DFT results

Crystal  Space group  Functional  m*<sub>DOS</sub> (electrons) [mₑ]  Effective density of states in the conduction band at 300 K [per cm³]  Energy distance from the lowest conduction band to the next [eV]  Effective mass of a hole (m*<sub>h</sub>) [mₑ]  m*<sub>DOS</sub>,h [mₑ]  Valence band effective density of states N<sub>v</sub> at 300 K [per cm³]
KErMo<sub>2</sub>O<sub>8</sub>  Pbcn, orthorhombic  r2SCAN  4.2  2.1e+20  0.00  3.6  6.4  4.1e+20
YAgP<sub>2</sub>S<sub>6</sub>  P-31c, trigonal  r2SCAN+rVV10  5.0  2.8e+20  0.00  2.7  6.9  4.6e+20